DFT results

DFT-PBEsol run on Co₃NiSi₈ (space group C2/m, No. 12), -1% uniaxial strain along [010] finished: DOS near EF (about ±0.4 eV) = 0.278 states/eV per atom, E_strain = 0.859 meV/atom, axial stress under uniaxial loading (tensile positive) = -2.058 GPa
PBE+D3(BJ) run on W2Mo2SeTe7 (space group Pm), -2% biaxial strain in the (001) plane finished: DOS near EF (about ±0.4 eV) = 0.300 states/eV per atom, E_strain = 8.874 meV/atom, average in-plane stress (σxx + σyy)/2 (tensile > 0) = -3.158 GPa
DFT-PBE run on In₃Ga₃N₄Sb₂ (space group P3m1, No. 156) finished: DOS near EF (about ±0.4 eV) = 0.247 states/eV per atom
DFT-PBEsol run on VMo₄Si₁₀ (space group I4/mmm, No. 139), +0.8% uniaxial strain along [001] finished: DOS near EF (about ±0.4 eV) = 0.207 states/eV per atom, E_strain = 1.130 meV/atom, axial stress under uniaxial loading (tensile positive) = 3.578 GPa
PBE+D3(BJ) run on Mo₃NbS₄Se₄ (space group P3m1, No. 156) (remark: doubtful) finished: DOS near EF (about ±0.4 eV) = 0.212 states/eV per atom
LAK run on Sr₃HfNb₂O₉ (space group P4/mmm, No. 123) finished: DOS near EF (about ±0.4 eV) = 0.172 states/eV per atom
DFT (LDA) run on Cu6STe5 (space group Pmm2) finished: DOS near EF (about ±0.4 eV) = 0.479 states/eV per atom
DFT-PBEsol run on Zr₂CN (space group C2/c, No. 15) finished: DOS near EF (about ±0.4 eV) = 0.241 states/eV per atom, ΔE relative to the Pmmn configuration = -1.567 meV/atom
DFT-PBEsol run on Fe6CuSn4 (space group R-3m) finished: DOS near EF (about ±0.4 eV) = 0.648 states/eV per atom, DOS spin polarization near EF = -27.83 %, maximum spin magnetic moment on a single atom = 2.142 Bohr magnetons
DFT-r2SCAN run on HfTi₅N₆ (space group P1̄, No. 2), +2.4% biaxial strain in the (100) plane finished: DOS near EF (about ±0.4 eV) = 0.402 states/eV per atom, E_strain = 21.10 meV/atom, average in-plane stress (σxx + σyy)/2 (tensile > 0) = 13.29 GPa
DFT-r2SCAN run on Zn₃PBi (space group Pmmm, No. 47), at 16 GPa finished: DOS near EF (about ±0.4 eV) = 0.198 states/eV per atom
rev-vdW-DF2 run on WSnS₄ (space group Imma, No. 74), +0.5% uniaxial strain along [010] finished: DOS near EF (about ±0.4 eV) = 0.396 states/eV per atom
WC run on Ba₂LaCu₃O₇ (La-123) (space group Pmmm, No. 47), -1% biaxial strain in the (001) plane finished: DOS near EF (about ±0.4 eV) = 0.470 states/eV per atom
DFT-PBEsol run on Ni₃Sb₂PCl (space group C2, No. 5), -3% uniaxial strain along [001] finished: DOS near EF (about ±0.4 eV) = 0.519 states/eV per atom, E_strain = 3.428 meV/atom, axial stress under uniaxial loading (tensile positive) = -2.227 GPa
DFT-r2SCAN run on CrTi₆C₄Nb (space group P6̄m2, No. 187) finished: DOS near EF (about ±0.4 eV) = 0.467 states/eV per atom, DOS spin polarization near EF = 2.00 %, maximum spin magnetic moment on a single atom = 3.289 Bohr magnetons
DFT-PBEsol run on CoNi₃Si₈ (space group C2/m, No. 12), -1% biaxial strain in the (100) plane finished: DOS near EF (about ±0.4 eV) = 0.194 states/eV per atom, E_strain = 2.873 meV/atom, average in-plane stress (σxx + σyy)/2 (tensile > 0) = -3.605 GPa
DFT-PBE run on Pd₁₂ZnAl₃ (space group P4/mmm, No. 123), on the lattice of Ni12ZnAl3 finished: DOS near EF (about ±0.4 eV) = 0.596 states/eV per atom
WC run on PdFe (space group R3̄m, No. 166) (remark: not the ground state) finished: DOS near EF (about ±0.4 eV) = 1.176 states/eV per atom, maximum spin magnetic moment on a single atom = 2.445 Bohr magnetons [lab value: PdFe (CuAuI type, P4/mmm): ordered moment = 2.85 μB (for Fe)]
r2SCAN+D3(BJ) run on AuCuSn₂ (space group P3m1, No. 156), +2% uniaxial strain along [0001] finished: DOS near EF (about ±0.4 eV) = 0.322 states/eV per atom
DFT-PBE run on Mn₂CuAuIn₈ (space group P422, No. 89), -2% uniaxial strain along [110] finished: DOS near EF (about ±0.4 eV) = 0.523 states/eV per atom, DOS spin polarization near EF = 1.38 %, maximum spin magnetic moment on a single atom = 3.332 Bohr magnetons, E_strain = 1.896 meV/atom, axial stress under uniaxial loading (tensile positive) = -1.417 GPa
DFT-PBEsol run on Nb₂CN (space group Imma, No. 74) finished: DOS near EF (about ±0.4 eV) = 0.367 states/eV per atom, ΔE relative to the R3̄m configuration = 13.07 meV/atom
optB88-vdW run on CoNiSi₄ (space group R3̄m, No. 166), +0.5% uniaxial strain along [1-100] finished: DOS near EF (about ±0.4 eV) = 0.208 states/eV per atom
r2SCAN+rVV10 run on SnMoS₄ (space group Imma, No. 74) finished: DOS near EF (about ±0.4 eV) = 0.468 states/eV per atom
DFT-PBE run on Zr₇NbN₈ (space group C2/m, No. 12), on the lattice of Ti7NbN8 finished: DOS near EF (about ±0.4 eV) = 0.276 states/eV per atom